According to r²SCAN, an interstitial N2 molecule in amorphous In-Ga-Zn oxide (In:Ga:Zn = 2:2:1) (q = 0, uncoordinated N2 molecule, no metal bonded to either N) (remark: a learned potential made the glass; a lower form exists) has a N-N bond length of 1.098 Å and a highest harmonic wavenumber of the defect's atoms, with the host held of 2347 cm-1.